DFT results

The band of the bend of SiH bonded to two N and O (the lower in wavenumber of 2 such; one mode per cell) at the reacting site after the step O-SiMe3* + SiH(NMe2)3 → O-SiH(NMe2)2* + SiMe3(NMe2) (earlier: SiMe3(NMe2) binds at O-H and loses NMe2 as HNMe2) on SiO2(101) (α-cristobalite, 4.9 single silanols/nm²) (cell area 1.6 nm²) was studied in r²SCAN+rVV10 (remark: such values missed their lab check in r2SCAN+rVV10; the product may have lower forms), where its vibrational frequency in the harmonic approximation equals 842 cm-1.